First-principles data

Crystal & Space group & Case & Theory & Remark & Result \\
\hline
Bi$_{8}$Te$_{3}$ & R$\bar{3}$m & (0001) in-plane biaxial strain of -1% & GGA-PBEsol & - & elastic strain energy 1.462 meV/atom; average in-plane stress (tensile positive) -0.682 GPa \\
Ti2SiC & P63/mmc & - & GGA-PBEsol & doubtful & N(E) within ~0.2 eV of E$_{F}$ 0.363 states/eV per atom \\
ScOCl & Pmmn & - & HSE06+D3(BJ) & - & computed band-gap energy 6.00 eV \\
LiNaTe$_{2}$Zn & I$\bar{4}$m2 & - & DFT-LDA & - & cell volume per atom 24.4 Å³ per atom \\